{"formula": "CSi4", "sg": "Imma", "xc": "DFT (PBEsol)", "remark": "without LO-TO splitting", "top optical phonon [cm⁻¹]": 774}
{"formula": "intermetallic SrPt3Al2", "sg": "P6/mmm", "xc": "HSE06 hybrid DFT", "remark": "without LO-TO splitting", "top optical phonon [cm⁻¹]": 376}
{"formula": "Ca4LiP3N6", "sg": "Im-3m", "xc": "DFT (PBEsol)", "remark": "without LO-TO splitting", "top optical phonon [cm⁻¹]": 1160}
{"formula": "Al2InSbAs2", "sg": "Immm", "xc": "PET-OMAD-S (machine-learned potential)", "remark": "without LO-TO splitting", "top optical phonon [cm⁻¹]": 250}